Co₅Nb₃Ti₂ (P4/mmm), using the Ti₂Nb₃Ru₅ cell parameters
functional: PBEsol
elastic stiffness c44: 43.57 GPa
maximum local spin moment: 1.413 μ_B

InSbS₃ (P3m1)
functional: MACE-MPA-0+D3(BJ) (machine-learned potential)
elastic stiffness c44: 10.54 GPa
Poisson's ratio (Voigt–Reuss–Hill average): 0.324

AgYTe2 (I-42d)
functional: PET-OMat-S (machine-learned potential)
elastic stiffness c44: 5.56 GPa
Poisson's ratio (Voigt–Reuss–Hill average): 0.436
longitudinal wave velocity of the polycrystalline aggregate: 2.819 km s⁻¹
transverse sound velocity v_t of the polycrystalline aggregate: 0.951 km s⁻¹
Debye temperature from elastic constants: 96.12 K

RbIrBiO6 (P312)
functional: MACE-MPA-0 (machine-learned potential)
elastic stiffness c44: 4.97 GPa
Poisson's ratio (Voigt–Reuss–Hill average): 0.346
longitudinal wave velocity of the polycrystalline aggregate: 2.709 km s⁻¹
transverse sound velocity v_t of the polycrystalline aggregate: 1.313 km s⁻¹
Debye temperature from elastic constants: 163.7 K

Ga6NP4As (P3m1)
functional: SevenNet-l3i5 (machine-learned potential)
elastic stiffness c44: 31.81 GPa
Poisson's ratio (Voigt–Reuss–Hill average): 0.304
empirical-model Hv: 5.124 GPa
longitudinal wave velocity of the polycrystalline aggregate: 5.207 km s⁻¹
transverse sound velocity v_t of the polycrystalline aggregate: 2.762 km s⁻¹
Debye temperature from elastic constants: 340.6 K

AlNiCoTi (P4₂22)
functional: MACE-MPA-0 (machine-learned potential)
elastic stiffness c44: 87.44 GPa
Poisson's ratio (Voigt–Reuss–Hill average): 0.363
longitudinal wave velocity of the polycrystalline aggregate: 6.029 km s⁻¹
transverse sound velocity v_t of the polycrystalline aggregate: 2.799 km s⁻¹
Debye temperature from elastic constants: 402.7 K

Cu₄Pd₂Co (R3m)
functional: EAM (force field)
elastic stiffness c44: 34.25 GPa
Poisson's ratio (Voigt–Reuss–Hill average): 0.377
longitudinal wave velocity of the polycrystalline aggregate: 4.494 km s⁻¹
transverse sound velocity v_t of the polycrystalline aggregate: 2.000 km s⁻¹
Debye temperature from elastic constants: 287.1 K

W₂Ta₅ (R3̄m)
functional: PET-MAD-S 1.6 (machine-learned potential)
elastic stiffness c44: 42.17 GPa
Poisson's ratio (Voigt–Reuss–Hill average): 0.362
longitudinal wave velocity of the polycrystalline aggregate: 3.587 km s⁻¹
transverse sound velocity v_t of the polycrystalline aggregate: 1.667 km s⁻¹
Debye temperature from elastic constants: 215.8 K

Pt2PbGa2 (P63/mmc)
functional: MACE-MPA-0 (machine-learned potential)
elastic stiffness c44: 41.38 GPa
Poisson's ratio (Voigt–Reuss–Hill average): 0.388
longitudinal wave velocity of the polycrystalline aggregate: 3.084 km s⁻¹
transverse sound velocity v_t of the polycrystalline aggregate: 1.321 km s⁻¹
Debye temperature from elastic constants: 163.3 K

Pb₄SiGe₃ (R3m)
functional: SevenNet-l3i5 (machine-learned potential)
remark: doubtful: it relaxed to a cell whose proportions differ from the given one's by over 8%
elastic stiffness c44: 3.23 GPa
Poisson's ratio (Voigt–Reuss–Hill average): 0.440
longitudinal wave velocity of the polycrystalline aggregate: 2.731 km s⁻¹
transverse sound velocity v_t of the polycrystalline aggregate: 0.897 km s⁻¹
Debye temperature from elastic constants: 95.95 K

Tl₂PdIr₂FeTi₂ (P4̄m2)
functional: PET-OMat-S (machine-learned potential)
elastic stiffness c44: 78.73 GPa
Poisson's ratio (Voigt–Reuss–Hill average): 0.328
longitudinal wave velocity of the polycrystalline aggregate: 4.312 km s⁻¹
transverse sound velocity v_t of the polycrystalline aggregate: 2.184 km s⁻¹
Debye temperature from elastic constants: 288.3 K

LiCuPdLa (R3m)
functional: PET-OMat-S (machine-learned potential)
elastic stiffness c44: 23.22 GPa
Poisson's ratio (Voigt–Reuss–Hill average): 0.315
longitudinal wave velocity of the polycrystalline aggregate: 3.723 km s⁻¹
transverse sound velocity v_t of the polycrystalline aggregate: 1.935 km s⁻¹
Debye temperature from elastic constants: 236.5 K

AlLaS₃ (R3̄c)
functional: PBEsol
remark: doubtful: the cell is unstable against strain in DFT
elastic stiffness c44: 11.71 GPa
Poisson's ratio (Voigt–Reuss–Hill average): 0.400
longitudinal wave velocity of the polycrystalline aggregate: 5.093 km s⁻¹
transverse sound velocity v_t of the polycrystalline aggregate: 2.077 km s⁻¹
Debye temperature from elastic constants: 258.1 K

AgSbSn (R3̄m)
functional: PET-OMat-S (machine-learned potential)
remark: doubtful: it relaxed to a cell whose proportions differ from the given one's by over 8%
elastic stiffness c44: 14.01 GPa
Poisson's ratio (Voigt–Reuss–Hill average): 0.432
longitudinal wave velocity of the polycrystalline aggregate: 2.986 km s⁻¹
transverse sound velocity v_t of the polycrystalline aggregate: 1.032 km s⁻¹
Debye temperature from elastic constants: 116.8 K

Er₂TeS (R3̄m)
functional: PET-OMat-S (machine-learned potential)
elastic stiffness c44: 55.17 GPa
Poisson's ratio (Voigt–Reuss–Hill average): 0.316
longitudinal wave velocity of the polycrystalline aggregate: 3.763 km s⁻¹
transverse sound velocity v_t of the polycrystalline aggregate: 1.952 km s⁻¹
Debye temperature from elastic constants: 224.7 K

IrZnF₆ (R3̄)
functional: SevenNet-0 (machine-learned potential)
elastic stiffness c44: 20.91 GPa
Poisson's ratio (Voigt–Reuss–Hill average): 0.179
longitudinal wave velocity of the polycrystalline aggregate: 2.641 km s⁻¹
transverse sound velocity v_t of the polycrystalline aggregate: 1.651 km s⁻¹
Debye temperature from elastic constants: 226.6 K

Cd7Sn2 (P-31m)
functional: MACE-MPA-0 (machine-learned potential)
elastic stiffness c44: 8.86 GPa
Poisson's ratio (Voigt–Reuss–Hill average): 0.452
longitudinal wave velocity of the polycrystalline aggregate: 2.295 km s⁻¹
transverse sound velocity v_t of the polycrystalline aggregate: 0.681 km s⁻¹
Debye temperature from elastic constants: 79.64 K

Cd2PCl (R3m)
functional: PET-OMAD-S (machine-learned potential)
elastic stiffness c44: 5.74 GPa
Poisson's ratio (Voigt–Reuss–Hill average): 0.347
longitudinal wave velocity of the polycrystalline aggregate: 3.280 km s⁻¹
transverse sound velocity v_t of the polycrystalline aggregate: 1.587 km s⁻¹
Debye temperature from elastic constants: 176.4 K

NiCoFe₈ (P3m1)
functional: PET-OMat-S (machine-learned potential)
elastic stiffness c44: 98.34 GPa
Poisson's ratio (Voigt–Reuss–Hill average): 0.154
longitudinal wave velocity of the polycrystalline aggregate: 5.655 km s⁻¹
transverse sound velocity v_t of the polycrystalline aggregate: 3.616 km s⁻¹
Debye temperature from elastic constants: 542.3 K

Ag₃Co₂Sc₃ (P6̄2m)
functional: SevenNet-l3i5 (machine-learned potential)
elastic stiffness c44: 17.62 GPa
Poisson's ratio (Voigt–Reuss–Hill average): 0.378
longitudinal wave velocity of the polycrystalline aggregate: 4.345 km s⁻¹
transverse sound velocity v_t of the polycrystalline aggregate: 1.926 km s⁻¹
Debye temperature from elastic constants: 248.7 K

β1-potassium hexafluorouranate(IV)
functional: r2SCAN
elastic stiffness c44: 18.80 GPa
maximum local spin moment: 1.699 μ_B
Poisson's ratio (Voigt–Reuss–Hill average): 0.304
longitudinal wave velocity of the polycrystalline aggregate: 4.024 km s⁻¹
transverse sound velocity v_t of the polycrystalline aggregate: 2.137 km s⁻¹
Debye temperature from elastic constants: 286.4 K

Pd₈PtCa₃ (R3̄m)
functional: PET-OMAD-S (machine-learned potential)
elastic stiffness c44: 43.57 GPa
Poisson's ratio (Voigt–Reuss–Hill average): 0.326
longitudinal wave velocity of the polycrystalline aggregate: 4.562 km s⁻¹
transverse sound velocity v_t of the polycrystalline aggregate: 2.320 km s⁻¹
Debye temperature from elastic constants: 296.1 K

Ni₃Fe₂Mn₂ (R3m)
functional: PET-OMat-S (machine-learned potential)
elastic stiffness c44: 85.82 GPa
Poisson's ratio (Voigt–Reuss–Hill average): 0.211
longitudinal wave velocity of the polycrystalline aggregate: 5.388 km s⁻¹
transverse sound velocity v_t of the polycrystalline aggregate: 3.260 km s⁻¹
Debye temperature from elastic constants: 487.3 K

CuGaSiTe4 (I-4)
functional: MACE-MPA-0 (machine-learned potential)
elastic stiffness c44: 24.46 GPa
Poisson's ratio (Voigt–Reuss–Hill average): 0.270
longitudinal wave velocity of the polycrystalline aggregate: 3.251 km s⁻¹
transverse sound velocity v_t of the polycrystalline aggregate: 1.826 km s⁻¹
Debye temperature from elastic constants: 194.3 K

GaAl3BSb5 (R3m)
functional: PET-MAD-S 1.6 (machine-learned potential)
elastic stiffness c44: 29.84 GPa
Poisson's ratio (Voigt–Reuss–Hill average): 0.254
empirical-model Hv: 4.914 GPa
longitudinal wave velocity of the polycrystalline aggregate: 4.572 km s⁻¹
transverse sound velocity v_t of the polycrystalline aggregate: 2.626 km s⁻¹
Debye temperature from elastic constants: 289.1 K

Ni₄Co₄Mn (I4/mmm)
functional: MACE-MPA-0 (machine-learned potential)
elastic stiffness c44: 124.0 GPa
Poisson's ratio (Voigt–Reuss–Hill average): 0.277
longitudinal wave velocity of the polycrystalline aggregate: 5.912 km s⁻¹
transverse sound velocity v_t of the polycrystalline aggregate: 3.282 km s⁻¹
Debye temperature from elastic constants: 486.7 K

ZnPdY₂ (P4/mmm)
functional: SevenNet-l3i5 (machine-learned potential)
elastic stiffness c44: 17.83 GPa
Poisson's ratio (Voigt–Reuss–Hill average): 0.378
longitudinal wave velocity of the polycrystalline aggregate: 3.960 km s⁻¹
transverse sound velocity v_t of the polycrystalline aggregate: 1.752 km s⁻¹
Debye temperature from elastic constants: 208.7 K

BiPd₆Sc (P4/mmm)
functional: SevenNet-l3i5 (machine-learned potential)
elastic stiffness c44: 54.90 GPa
Poisson's ratio (Voigt–Reuss–Hill average): 0.363
longitudinal wave velocity of the polycrystalline aggregate: 4.301 km s⁻¹
transverse sound velocity v_t of the polycrystalline aggregate: 1.996 km s⁻¹
Debye temperature from elastic constants: 260.3 K

CsRbLa2O4 (P-6m2)
functional: SevenNet-l3i5 (machine-learned potential)
elastic stiffness c44: 13.70 GPa
Poisson's ratio (Voigt–Reuss–Hill average): 0.312
longitudinal wave velocity of the polycrystalline aggregate: 4.216 km s⁻¹
transverse sound velocity v_t of the polycrystalline aggregate: 2.204 km s⁻¹
Debye temperature from elastic constants: 266.7 K

HgCd₅Se₄Te₂ (P3m1)
functional: PET-OMat-S+D3(BJ) (machine-learned potential)
elastic stiffness c44: 11.32 GPa
Poisson's ratio (Voigt–Reuss–Hill average): 0.369
longitudinal wave velocity of the polycrystalline aggregate: 3.230 km s⁻¹
transverse sound velocity v_t of the polycrystalline aggregate: 1.472 km s⁻¹
Debye temperature from elastic constants: 157.6 K

NbMn8Fe3 (P3m1)
functional: SevenNet-l3i5 (machine-learned potential)
elastic stiffness c44: 73.50 GPa
Poisson's ratio (Voigt–Reuss–Hill average): 0.340
longitudinal wave velocity of the polycrystalline aggregate: 6.552 km s⁻¹
transverse sound velocity v_t of the polycrystalline aggregate: 3.229 km s⁻¹
Debye temperature from elastic constants: 474.4 K

GaIn₄Sb₅ (R3̄m)
functional: PET-MAD-S 1.6 (machine-learned potential)
elastic stiffness c44: 39.14 GPa
Poisson's ratio (Voigt–Reuss–Hill average): 0.293
longitudinal wave velocity of the polycrystalline aggregate: 3.492 km s⁻¹
transverse sound velocity v_t of the polycrystalline aggregate: 1.890 km s⁻¹
Debye temperature from elastic constants: 208.9 K